| compound | case | method | remark | result |
|---|---|---|---|---|
| fluorinated m-HfO2(001) with 7.6 bridging F/nm² | surface Hf atom (bonded to 4 O and 2 F; 1.1 Å below the surface's top heavy atom; one of 4 alike) | r²SCAN on r²SCAN+rVV10 geometries | one of several forms of this termination; the surface is metastable, as it has a lower form | ground-state q_Bader(Hf) 2.64 e; Bader charge on Hf in the core-hole state, including the charge of the hole 2.81 e |
| amorphous InGaZnO4 (cooled at 3 K/ps) | In atom (bonded to 5 O; 3.34 Å from the defect) at interstitial H (charge -1; as H on metal; nearest metals Ga at 1.7 Å, Zn at 1.8 Å, Ga at 2.5 Å, In at 2.9 Å and In at 3.2 Å) | HSE06 on r²SCAN geometries | such values missed their lab check, which had only other elements; a learned potential made the glass; usually not the lowest form at this charge | QCC C_Q for In-115 357 MHz |